{"formula": "O vacancy with added H and NH2 near the interface of SiO2 on Si(001) (model 2)", "case": "Si side of interface 1, d = 0.8 Å", "xc": "r2SCAN meta-GGA", "remark": "one site in one model; this method missed its lab check", "d(N-H), q = 0 [angstrom]": 1.014, "ωe of the N-H stretch, charge state 0 [1/cm]": 3523, "N-H stretch wavenumber with anharmonic correction, charge 0 [1/cm]": 3376, "harmonic N-D stretching-mode wavenumber in the 0 charge state [1/cm]": 2574, "anharmonic N-D stretch wavenumber at charge state 0 [1/cm]": 2495}
{"formula": "O on N's site with added H near the interface of Si3N4 on the polar faces of GaN", "case": "3.9 Å from the Si3N4/Ga-face GaN(0001) interface (interface 1), on the GaN side", "xc": "r2SCAN meta-GGA", "remark": "one site in one model; this method missed its lab check", "d(N-H), q = +2 [angstrom]": 1.012, "ωe of the N-H stretch, charge state +2 [1/cm]": 3529, "N-H stretch wavenumber with anharmonic correction, charge +2 [1/cm]": 3385, "harmonic N-D stretching-mode wavenumber in the +2 charge state [1/cm]": 2579, "anharmonic N-D stretch wavenumber at charge state +2 [1/cm]": 2501}